Simulation summary

With DFT (PBEsol), we obtain for RbLi2As in R3m, rhombohedral (remark: doubtful) a phonon thermal conductivity along the c-axis at room temperature of 1.596 W/(m K).
With PBEsol on HSE06 bands+SOC, we obtain for RbNaAsH in P3m1, trigonal a one-third of the trace of the electron mobility tensor at room temperature of 104.4 cm²/Vs, a 300 K electron mobility parallel to the basal plane of 127.5 cm²/Vs and a 300 K electron mobility along the crystallographic c-axis of 58.17 cm²/Vs.
Calculations on MgHfCuZn in F-43m, cubic with rev-vdW-DF2 yield a volume per atom of 17 Å³/atom.
Calculations on AlB4P4Sb in I-4, tetragonal with DFT (PBEsol) yield a lowest zone-centre optic mode frequency (negative when imaginary) of 187.2 cm⁻¹, an average high-frequency dielectric constant of 10.88, an orientation-averaged phonon thermal conductivity at room temperature of 71.49 W/(m K), a κph(300 K) perpendicular to the c axis of 69.92 W/(m K), a phonon thermal conductivity along the c-axis at room temperature of 74.64 W/(m K) and an isotropic average of the lattice thermal conductivity tensor at room temperature in the absence of isotopic disorder of 74.58 W/(m K).
With DFT (PBEsol), we obtain for Mg3ZnSe4 in P-43m, cubic (under 10 GPa pressure) a theoretical minimum direct band gap of 2.632 eV.
With DFT (PBEsol), we obtain for MgZn2CdS2Se2 in Pm, monoclinic a theoretical minimum direct band gap of 1.408 eV.
With MACE-MPA-0 (machine-learned potential), we obtain for Hf2Nb2CN2 in Imm2, orthorhombic a K0 of 250 GPa.
Calculations on SbAsN6 in R3, rhombohedral (+1.5% [11-20] uniaxial strain) with r2SCAN meta-GGA (remark: without LO-TO splitting) yield an ω_max(Γ) of 895 cm⁻¹.
Calculations on CaRu2Sb2 in I4/mmm, tetragonal with PET-OMat-S (machine-learned potential) yield a K0 of 83 GPa.
With r2SCAN meta-GGA, we obtain for Mo2InGaO8 in Imm2, orthorhombic (remark: without LO-TO splitting) an ω_max(Γ) of 743 cm⁻¹.
With rev-vdW-DF2, we obtain for GeNb2GaSb2 in P-4m2 an E_form of -0.3 eV per atom.
With r2SCAN meta-GGA, we obtain for Cu2HgGeSTe2Se in Cm, monoclinic an average distance from the Ge site to its 4 nearest neighbors of 2.483 Å.